Compound & Space group & Case & Theory & Remark & Result & measured \\
\hline
In$_{2}$SnS$_{5}$ & No. 1 & - & r²SCAN & - & hole effective mass (harmonic mean over directions) 0.902 m_0 & - \\
CdSiCl$_{6}$ & No. 148 & - & r²SCAN & - & hole effective mass (harmonic mean over directions) 1.850 m_0; G$_{H}$ 18.74 GPa; polycrystalline Young's modulus (Hill) 47.54 GPa; second-order elastic constant C$_{11}$ 53.71 GPa; second-order elastic constant C$_{12}$ 16.46 GPa & - \\
alpha-TeO$_{2}$ & No. 92 & - & LAK & - & hole effective mass (harmonic mean over directions) 2.120 m_0; median energy of optical transitions 6.772 eV & - \\
ordered Hf$_{0.5}$Zr$_{0.5}$SnO$_{4}$ & No. 6 & - & MS2 & doubtful & hole effective mass (harmonic mean over directions) 4.763 m_0 & - \\
greenockite (CdS) & - & - & PBEsol+D3(BJ) & - & hole effective mass (harmonic mean over directions) 0.302 m_0 & hole mass 0.8 m_e (300 K) \\
CI$_{3}$F$_{3}$Si & No. 12 & - & r2SCAN+D3(BJ) & - & hole effective mass (harmonic mean over directions) 1.667 m_0 & - \\
Zr2Pt2GaBi & I-42d & +1% biaxial strain in the (110) plane & r2SCAN+D3(BJ)-ATM & - & hole effective mass (harmonic mean over directions) 0.428 m_0; strain energy E$_{s}$ 3.031 meV atom⁻¹; average in-plane normal stress (+ tensile, − compressive) 2.253 GPa & - \\
ordered ZnSn$_{0.5}$Ge$_{0.5}$N$_{2}$ & No. 31 & +0.75% biaxial strain parallel to (010) & PBEsol & - & hole effective mass (harmonic mean over directions) 0.270 m_0; strain energy E$_{s}$ 1.278 meV atom⁻¹; average in-plane normal stress (+ tensile, − compressive) 2.349 GPa & - \\
ordered Na$_{0.5}$Li$_{0.5}$VSe$_{1.5}$S$_{0.5}$ & No. 12 & - & r²SCAN & - & hole effective mass (harmonic mean over directions) 1.200 m_0 & - \\
ordered GaP$_{0.6}$As$_{0.4}$ & No. 5 & -3% biaxial strain in (010), no Poisson relaxation & LDA & - & hole effective mass (harmonic mean over directions) 0.180 m_0 & - \\
Mg$_{2}$C & No. 225 & -2.25% biaxial strain in (001), no Poisson relaxation & TASK & - & hole effective mass (harmonic mean over directions) 0.709 m_0 & - \\
Ca10SeSTe8 & C222 & - & PBEsol & doubtful & hole effective mass (harmonic mean over directions) 1.293 m_0 & - \\
TiSnPtS6 & R3 & +1% biaxial strain in the (0001) plane & rev-vdW-DF2 & - & hole effective mass (harmonic mean over directions) 0.946 m_0; strain energy E$_{s}$ 1.541 meV atom⁻¹; average in-plane normal stress (+ tensile, − compressive) 1.275 GPa & - \\
LaVSe$_{4}$ & No. 88 & - & r²SCAN & - & hole effective mass (harmonic mean over directions) 1.268 m_0; G$_{H}$ 13.94 GPa; polycrystalline Young's modulus (Hill) 38.58 GPa; second-order elastic constant C$_{11}$ 78.44 GPa; second-order elastic constant C$_{12}$ 46.48 GPa & - \\
CuAlC4N4 & P-43m & - & HSE06 & doubtful & hole effective mass (harmonic mean over directions) 5.947 m_0 & - \\
CdAl$_{2}$O$_{4}$ & No. 111 & - & rSCAN & doubtful & hole effective mass (harmonic mean over directions) 4.698 m_0 & - \\